Calculated properties

Task: estimate the r2SCAN+rVV10 result for CH4I (space group Ama2).
Answer: volume 13.0 Å³ per atom